First-principles data

C8H14O6Se2 in P-1 by rVV10 => lowest optical phonon at the zone centre (negative if imaginary) 55.54 cm⁻¹
Ta4Ru3Co in I4/mmm by SevenNet-0 (machine-learned potential) => lowest optical phonon at the zone centre (negative if imaginary) -74.35 cm⁻¹
InAl3AsSb3 in Amm2 by MACE-MPA-0 (machine-learned potential) => lowest optical phonon at the zone centre (negative if imaginary) 43.94 cm⁻¹
CaYCu2Sn2 in P-3m1 by PBEsol => lowest optical phonon at the zone centre (negative if imaginary) -49.67 cm⁻¹
C2H2BClF3N in P-1, external pressure of 1.5 GPa by rVV10 => lowest optical phonon at the zone centre (negative if imaginary) 52.23 cm⁻¹
TaMo7 in Immm by PBEsol => lowest optical phonon at the zone centre (negative if imaginary) 103.2 cm⁻¹
NiNb4 in C2/m by MACE-MPA-0 (machine-learned potential) => lowest optical phonon at the zone centre (negative if imaginary) 78.34 cm⁻¹
IrInF6 in R-3m by SevenNet-l3i5 (machine-learned potential) => lowest optical phonon at the zone centre (negative if imaginary) -41.61 cm⁻¹
Co5Pt2Ni in R3m by EAM (force field) => lowest optical phonon at the zone centre (negative if imaginary) 33.85 cm⁻¹
Zn2CrAl3O8 in R-3m by PET-OMat-S (machine-learned potential) => lowest optical phonon at the zone centre (negative if imaginary) 181.4 cm⁻¹
HgCdZnSe3 in Imm2 by r²SCAN => lowest optical phonon at the zone centre (negative if imaginary) 24.36 cm⁻¹
C12H12S4 in P2_1/c, external pressure of 1 GPa by r²SCAN+D3(BJ) => lowest optical phonon at the zone centre (negative if imaginary) 23.56 cm⁻¹
La4PTe2O in P2/m by MACE-MPA-0 (machine-learned potential) => lowest optical phonon at the zone centre (negative if imaginary) 51.10 cm⁻¹
C10Br8 in P21/c by rVV10 => lowest optical phonon at the zone centre (negative if imaginary) 20.66 cm⁻¹
CdZnTe2 in R3m, -2% (0001) biaxial strain by bond-order (force field) => lowest optical phonon at the zone centre (negative if imaginary) 61.21 cm⁻¹
TiTaFeRh in F-43m by PBEsol => lowest optical phonon at the zone centre (negative if imaginary) 160.2 cm⁻¹
Pb2CdSeO6 in Fm-3m by SevenNet-0 (machine-learned potential) => lowest optical phonon at the zone centre (negative if imaginary) -182.4 cm⁻¹
Sb2Te3 (diantimony tritelluride) in I4_1md by PET-OMat-S (machine-learned potential) => lowest optical phonon at the zone centre (negative if imaginary) -34.26 cm⁻¹
ZrCoSi3 in Cmmm by PET-OMat-S (machine-learned potential) => lowest optical phonon at the zone centre (negative if imaginary) 101.6 cm⁻¹
ScSe4 in P4/mcc by PBEsol => lowest optical phonon at the zone centre (negative if imaginary) 72.62 cm⁻¹
GeH3BrClF in Pnma by rVV10 => lowest optical phonon at the zone centre (negative if imaginary) 16.10 cm⁻¹
LiYbSn in P-6m2 by MACE-MPA-0 (machine-learned potential) => lowest optical phonon at the zone centre (negative if imaginary) 44.20 cm⁻¹
Sc2Zr3Co2 in C2/m by PET-OMat-S (machine-learned potential) => lowest optical phonon at the zone centre (negative if imaginary) 83.44 cm⁻¹
SrCuMnGe2 in I-4m2 by MACE-MPA-0 (machine-learned potential) => lowest optical phonon at the zone centre (negative if imaginary) 79.56 cm⁻¹
Cr2HgN in Pmmn by PET-OMat-S (machine-learned potential) => lowest optical phonon at the zone centre (negative if imaginary) 54.14 cm⁻¹
CH4 (methane) in I-43m, external pressure of 0.5 GPa by r²SCAN+D3(BJ) (remark: doubtful: two programs disagree under rVV10) => lowest optical phonon at the zone centre (negative if imaginary) 218.2 cm⁻¹
Ti2Ru7 in Fmmm by SevenNet-l3i5 (machine-learned potential) => lowest optical phonon at the zone centre (negative if imaginary) -61.41 cm⁻¹
Pt3AgCu2Al2 in Pmmm by MACE-MPA-0 (machine-learned potential) => lowest optical phonon at the zone centre (negative if imaginary) 61.86 cm⁻¹
Sr2Pt3Sb4 in P-4m2 by PET-OMat-S (machine-learned potential) => lowest optical phonon at the zone centre (negative if imaginary) -55.11 cm⁻¹
Cs2NpI6 in Fm-3m by MACE-MPA-0+D3(BJ) (machine-learned potential) => lowest optical phonon at the zone centre (negative if imaginary) 23.69 cm⁻¹
In6GaAlN8 in P3m1 by PET-OMat-S (machine-learned potential) => lowest optical phonon at the zone centre (negative if imaginary) 79.01 cm⁻¹
CaCuBi in P4/nmm by PET-OMat-S (machine-learned potential) => lowest optical phonon at the zone centre (negative if imaginary) 34.80 cm⁻¹